When the reaction [C4H9S]* + Y(MeCp)3 → MeCp* + [C4H9S]Y(MeCp)2 (Y(MeCp)3 = tris(methylcyclopentadienyl)yttrium) at a full inhibitor layer of butanethiol (bound by BuSH + OH* → C4H9S* + H2O; 3.3 per nm²) on amorphous HfO<sub>2</sub> film surface with an areal OH density of 6.7/nm² (1.19 nm² cell, gas at 10 Pa) is calculated with transition-state theory on HSE06-D3(BJ)//r²SCAN+rVV10 (remark: not checked against measurements; from a constrained structure, not a true saddle; in the adsorbed product the ligand only bridges to the surface; one patch of a glass that a learned potential made; with estimated vibrations), the log10 k<sub>r</sub> (reverse reaction, k<sub>r</sub> in s⁻¹) at 250 °C is 5.5. When the reaction CCTBA → Co2(CO)5(C6H10)* + CO (CCTBA = dicobalt hexacarbonyl tert-butylacetylene) on SiOCH, modeled as methylated amorphous SiO<sub>2</sub> with 2.8 Si-CH<sub>3</sub> and 1.4 OH per nm² (1.45 nm² cell) is calculated with optB88-vdW//r²SCAN+rVV10 (remark: not checked against measurements; one patch of a glass that a learned potential made; the slab may have a lower form), the E(separated products) − E(separated reactants) is 0.61 eV. When the reaction RuO4 → RuO3* + O* at a full inhibitor layer of 1-octanethiol (bound by OctSH → C8H17S* + ½ H2; 5.7 per nm²) on clean Ru(0001) (1.57 nm² cell) is calculated with optB88-vdW//r²SCAN+rVV10 (remark: not checked against measurements; from a constrained structure, not a true saddle; the inhibitors move aside, over an unknown barrier; the top may be a constrained point on the way into the layer), the ΔE<sub>TS</sub> (vs. separated reactants) is 0.13 eV and the ΔE<sub>TS</sub> = E<sub>TS</sub>(with inhibitor) − E<sub>TS</sub>(without inhibitor), best site on each surface is 4.69 eV. When the reaction [C3H7O]* + Ru(tmm)(CO)3 → [C3H7O]Ru(tmm)(CO)2* + CO (Ru(tmm)(CO)3 = tricarbonyl(trimethylenemethane)ruthenium) at a full inhibitor layer of isopropanol (bound by iPrOH → C3H7O* + ½ H2; 5.0 per nm²) on clean TiN(100) (1.78 nm² cell) is calculated with r²SCAN+rVV10 (remark: not checked against measurements; from a constrained structure, not a true saddle), the ΔE<sub>TS</sub> (vs. separated reactants) is 5.67 eV and the transition-state energy relative to the adsorbed state is 6.14 eV. We ran transition-state theory on optB88-vdW//r²SCAN+rVV10 on the reaction [C2H3O2]* + Ru(PhEt)(Et-chd) → [C2H3O2]Ru(PhEt)* + Et-chd (Ru(PhEt)(Et-chd) = (1-ethyl-1,4-cyclohexadiene)(ethylbenzene)ruthenium) at a full inhibitor layer of acetic acid (bound by AcOH → C2H3O2* + ½ H2; 6.7 per nm²), less one molecule per cell, on clean Cu(111) (1.48 nm² cell, gas at 10 Pa) (remark: not checked against measurements; from a constrained structure, not a true saddle; the products lie above the transition state; with estimated vibrations) and found that its Arrhenius activation energy of the reaction from the adsorbed state at 250 °C is 1.27 eV, its common logarithm of the forward reaction rate coefficient (per second, from the adsorbed state) at 250 °C is 3.7 and its log10 of the reaction probability at 250 °C is -13.8. When tris(methylcyclopentadienyl)yttrium adsorbed on a full inhibitor layer of aniline (bound by aniline → C6H6N* + ½ H2; 2.7 per nm²), less one molecule per cell, on clean W(110) (1.48 nm² cell) is calculated with optB88-vdW//r²SCAN+rVV10 (remark: not checked against measurements), the energy of molecular adsorption, with negative values meaning bound is -1.40 eV.